Simulation summary

Compound; Symmetry; Case; Theory; Remark; Result
Ac1 Cs2 La1 S3 Te1; Pm; -; BLYP; -; directionally averaged hole effective mass (harmonic mean) 0.764 mₑ
Fe1 Ni2 Te4; C2/m; +1% isotropic strain within the (001) plane; CHGNet 0.3.0 (machine-learned potential); without LO-TO splitting; highest optical phonon frequency at Γ 205 1/cm
La1 Lu1 Nb2 S8; I4̄; -; optB88-vdW; -; volume 23.6 Å^3/atom
ZnC2N2S2; C2/m; -; HSE06; -; computed VBM–CBM gap 4.42 eV
TaTiSi; Cmcm; -; PBEsol; -; "mean density of states in a window of roughly ±0.2 eV centred on E_F 0.814 states/eV per atom; isotropic shear modulus μ (Hill approximation) 92.93 GPa; aggregate Young's modulus Y (VRH) 238.9 GPa; directionally averaged bare plasma frequency 3.122 eV; ρ_0λ averaged over transport directions 15.05 10⁻¹⁶ Ω m²; ν_VRH 0.286"
Al3 B1 N2 Sb2; Cm; -; PBEsol; -; E_f -0.26 eV/atom
Hg1 N1 Zr2; Cmcm; -; r²SCAN; -; "crystallographic density D_x 9.790 g/cm^3; nearest-neighbor distance averaged over all atoms 2.399 Å; lattice parameter a 3.293 Å; b 17.89 Å; c-axis length 4.571 Å; average of the 2 shortest interatomic distances from the Hg site 2.825 Å"
Ba1 Bi1 Ca1 F1; P4/nmm; -; LDA; -; "isotropic shear modulus μ (Hill approximation) 19.90 GPa; aggregate Young's modulus Y (VRH) 51.14 GPa; C11 69.44 GPa; C12 24.51 GPa; C13 29.70 GPa"
Pt1 S2 Se2 Ti1; P3̄m1; 3 GPa; r2SCAN+D3(BJ); -; mean density of states in a window of roughly ±0.2 eV centred on E_F 0.183 states/eV per atom
chalcopyrite ZnSiSb₂; -; -; HSE06; -; computed VBM–CBM gap 1.16 eV
MgHg3S4; P3m1; +6.75% shear strain between [1-100] and [0001]; MACE-MPA-0 (machine-learned potential); -; "elastic strain energy 4.544 meV/atom; shear stress σ_s 0.845 GPa"
Mg2YAg3; P4/mmm; on the lattice of Mg2YPd3; LDA; -; mean density of states in a window of roughly ±0.2 eV centred on E_F 0.576 states/eV per atom
SiGe; Imm2; -1.6% biaxial strain in the (001) plane; r²SCAN; -; "lattice parameter a 3.856 Å; b 6.669 Å; c-axis length 6.859 Å; crystallographic density D_x 3.793 g/cm^3; nearest-neighbor distance averaged over all atoms 2.358 Å; minimum first-shell distance around Ge 2.365 Å"
Ca1 In2 O4; Fd3̄m; -; PET-MAD-S 1.6 (machine-learned potential); -; "isotropic shear modulus μ (Hill approximation) 41.62 GPa; aggregate Young's modulus Y (VRH) 113.2 GPa; C11 166.4 GPa; C12 119.1 GPa; C44 60.77 GPa; ν_VRH 0.360"
Ca2 N3 Sc1; Immm; -; PBEsol; -; lowest zone-center optical phonon frequency (negative if imaginary) 182.9 1/cm
Al3 Cu1 N2 S2; P4̄m2; -; PBEsol; -; bulk modulus B 135 GPa
Ti2TaCu6; P6/mmm; -; optB88-vdW; -; mean density of states in a window of roughly ±0.2 eV centred on E_F 0.549 states/eV per atom
SnZnSe2; R3m; -; LDA; -; volume 25.6 Å^3/atom
wurtzite BP; P63mc; -3% biaxial strain in the (0001) plane, other dimensions held; PET-OMAD-S (machine-learned potential); -; "elastic strain energy 29.98 meV/atom; average of the two in-plane principal stresses (tension taken as positive) -14.66 GPa"
Sb4 Se3; R3̄m; -; HSE06+D3(BJ); -; volume 26.4 Å^3/atom
Ca4 In1 Zn1; P4/mmm; -; PBEsol; -; "C33 34.13 GPa; C44 21.94 GPa; directionally averaged bare plasma frequency 4.053 eV; ω_p (basal plane) 4.020 eV; unscreened plasma frequency along c 4.120 eV; ρ_0λ averaged over transport directions 15.78 10⁻¹⁶ Ω m²"
MgCdSn2P2As2; P1; -; SevenNet-0 (machine-learned potential); -; bulk modulus B 50 GPa
ordered In₀.₅Ga₀.₅Se₀.₅Te₀.₅; P3m1; -0.5% isotropic strain within the (0001) plane; r2SCAN+D3(BJ); -; volume 29.9 Å^3/atom
ordered Cs₁.₅Na₀.₅Mo₀.₅W₀.₅O₄; P3m1; -0.5% isotropic strain within the (0001) plane; r²SCAN; -; static dielectric constant ε_0 8.0
Be3 Hg1 Te4; P4̄3m; -1.5% isotropic strain within the (110) plane; PBEsol; -; lowest zone-center optical phonon frequency (negative if imaginary) 49.61 1/cm
Co6 Ga3 Nb1 Ta2; Immm; -; HSE03; -; net magnetization 0.51 Bohr magnetons per atom
Cu1 Ga1 Se1 Te1; Cc; -; PET-OMAD-S (machine-learned potential); -; E_f -0.33 eV/atom
Ga1 In1 Mg1 Se2 Te2; C2; -; r²SCAN; doubtful; directionally averaged hole effective mass (harmonic mean) 0.311 mₑ
Mg2 Sn2 Sr1; I4/mmm; -; PBEsol; -; "lowest zone-center optical phonon frequency (negative if imaginary) 41.38 1/cm; ρ_ph(300 K) in the ab plane 54.57 μΩ cm; c-axis electron-phonon resistivity at 300 K 60.43 μΩ cm; EPC constant λ 0.568; electron mean free path (EMFP) at 300 K 5.891 nm"
BaCuAlSi2; I-4m2; -; PET-OMat-S (machine-learned potential); without LO-TO splitting; highest optical phonon frequency at Γ 329 1/cm
rock-salt TiC; Fm3̄m; uniaxial [110] strain of +0.5%; MEAM (force field); -; "elastic strain energy 0.298 meV/atom; uniaxial stress (+ tensile, − compressive) 1.761 GPa"
ordered Rb₂Se₀.₅Te₀.₅; R3̄m; -1.2% isotropic strain within the (112̄0) plane; PET-OMat-S+D3(BJ) (machine-learned potential); -; "elastic strain energy 0.853 meV/atom; average of the two in-plane principal stresses (tension taken as positive) -0.252 GPa"